Computed values

At the r²SCAN+rVV10 level, BaCaMgSb2 (Cmc21) shows a nearest neighbours (Mg–Sb) of 2.83 Å, a nearest neighbours (Ca–Sb) of 3.18 Å and a nearest neighbours (Ba–Sb) of 3.52 Å.
At the r2SCAN meta-GGA level, Ba2HgF6 (Immm) shows a nearest neighbours (Hg–F) of 2.41 Å and a nearest neighbours (Ba–F) of 2.63 Å.
At the r2SCAN meta-GGA level, orthorhombic Re<sub>2</sub>U shows a nearest neighbours (Re–Re) of 2.55 Å and a nearest neighbours (U–Re) of 2.94 Å.
At the r2SCAN meta-GGA level, Fe<sub>6</sub>Ge<sub>6</sub>Mg (P6/mmm) shows a nearest neighbours (Fe–Ge) of 2.49 Å, a nearest neighbours (Ge–Ge) of 2.58 Å and a nearest neighbours (Mg–Ge) of 2.76 Å.